DFT results

We ran SevenNet-l3i5 (machine-learned potential) on Sn$_{3}$TiS$_{4}$Se$_{4}$ (space group C2/m) (ε$_{biax}$ = +1% in the (010) plane) and found that its E(ε) − E(0) is 0.896 meV atom⁻¹ and its average in-plane normal stress (+ tensile, − compressive) is 0.558 GPa.
When intermetallic LiCaMg$_{2}$ (space group P4/mmm) ((001)-plane biaxial strain: +3.6%, cell clamped out of plane) is calculated with DFT-PBEsol, the lowest zone-center optical phonon frequency (negative if imaginary) is 145.9 cm-1.
We ran DFT-PBE on LaTiO3 (space group P3m1) and found that its ρ is 5.760 g/cm^3, its average distance from each atom to its closest neighbor is 2.171 Å, its cell parameter a is 3.661 Å, its c is 5.832 Å and its mean distance between the titanium site and the 4 closest atoms is 2.080 Å.
We ran DFT-PBE on Ba2SrZr2SnO9 (space group P3m1) (at 8 GPa) and found that its calculated direct band gap is 4.236 eV.
When the indium aluminum phosphide In$_{2}$AlP$_{3}$ (space group P3m1) (in the In$_{2}$AlAs$_{3}$ lattice) is calculated with DFT-PBE, the average distance from each atom to its closest neighbor is 2.565 Å and the mean distance between the phosphorus site and the 4 closest atoms is 2.614 Å.
We ran LAK on HfPbO$_{2}$S (space group P4/mmm) (under 6 GPa) and found that its calculated direct band gap is 2.159 eV.
We ran DFT (r2SCAN) on GaInPAs (space group Pm) (ε$_{biax}$ = +3% in the (100) plane) and found that its E(ε) − E(0) is 19.53 meV atom⁻¹ and its average in-plane normal stress (+ tensile, − compressive) is 4.137 GPa.
We ran rev-vdW-DF2 on TaMoW2 (space group F-43m) and found that its E$_{form}$ is -0.11 eV atom⁻¹.
We ran PBE+D3(BJ) on the tin platinum selenide SnPtSe$_{4}$ (space group P2/m) (remark: doubtful) and found that its DOS near E$_{F}$ (about ±0.2 eV) is 0.091 states/eV per atom.
When intermetallic Zr$_{5}$CuPb$_{3}$ (space group P6$_{3}$/mcm) (ε$_{biax}$ = +1% in the (10$\bar{1}$0) plane) is calculated with DFT-PBE, the V/N is 22.4 Å³ per atom.
We ran PBE+D3 on Cu$_{3}$Ca$_{2}$Ba$_{2}$HgO$_{8}$ (space group P4/mmm) and found that its calculated E$_{gap}$ is 0.00 eV.
When intermetallic Al$_{3}$FeCo$_{2}$Ni$_{2}$ (space group I4mm) is calculated with DFT-PBEsol, the DOS near E$_{F}$ (about ±0.2 eV) is 0.574 states/eV per atom, the spin polarisation near the Fermi level is -23.44 % and the maximum spin magnetic moment on a single atom is 2.762 Bohr magnetons.
When the yttrium scandium indium nitride YSc$_{4}$InN$_{6}$ (space group Amm2) (ε$_{biax}$ = -1.2% in the (001) plane) is calculated with DFT (r2SCAN), the calculated E$_{gap}$ is 1.44 eV.
When HfSi$_{7}$C$_{8}$ (space group P3m1) is calculated with GFN1-xTB (tight binding), the V/N is 11.9 Å³ per atom.
We ran DFT-PBEsol on the tungsten titanium oxide WTiO$_{4}$ (space group Pnc2) (-0.8% uniaxial strain parallel to [100]) and found that its DOS near E$_{F}$ (about ±0.4 eV) is 0.631 states/eV per atom, its E(ε) − E(0) is 0.600 meV atom⁻¹ and its uniaxial stress (+ tensile, − compressive) is -2.084 GPa.
We ran DFT-PBE on HfZrO3Te (space group Pmm2) (remark: doubtful: it relaxed to a cell whose proportions differ from the given one's by over 8%) and found that its V/N is 20.3 Å³ per atom.
When a nanosheet of tantalum molybdenum selenide TaMoSe$_{4}$ is calculated with MS2, the DOS near E$_{F}$ (about ±0.2 eV) is 0.550 states/eV per atom.
When the aluminum gallium nitride AlGa$_{2}$N$_{3}$ (space group P3m1) is calculated with PET-OMat-S (machine-learned potential), the elastic stiffness coefficient c$_{44}$ is 98.67 GPa, the Hill-averaged Poisson ratio is 0.235, the Vickers hardness H$_{V}$ from an empirical formula is 17.04 GPa, the longitudinal acoustic velocity (polycrystalline average) is 8.017 km/s, the v$_{t}$ (polycrystal) is 4.719 km/s and the θ$_{D}$ from the mean sound velocity is 692.2 K.
When the lead tin titanium oxide Pb$_{2}$SnTiO$_{6}$ (space group P4/mmm) is calculated with DFT-PBEsol, the E$_{form}$ is -1.88 eV atom⁻¹.
When the scandium indium gallium nitride ScInGaN$_{3}$ (space group P3m1) ((10$\bar{1}$0)-plane biaxial strain: -2.4%, cell clamped out of plane) is calculated with DFT-PBEsol (remark: doubtful), the hole eff. mass (directional harmonic avg.) is 0.659 m_0.
We ran DFT-PBE on NiAgCu2In2 (space group P-6m2) (at 1.5 GPa) and found that its calculated E$_{gap}$ is 0.00 eV.
When PbHfLaKO$_{6}$ (space group F$\bar{4}$3m) is calculated with BLYP (remark: doubtful: it includes the strain energy of another functional's geometry), the E$_{form}$ is -2.36 eV atom⁻¹.
We ran DFT-PBEsol on ilmenite cadmium metastannate (remark: doubtful) and found that its average distance from each atom to its closest neighbor is 2.088 Å.
We ran GLLB-SC on Ga$_{8}$P$_{3}$As$_{3}$Sb$_{2}$ (space group Pm) and found that its hole eff. mass (directional harmonic avg.) is 0.122 m_0.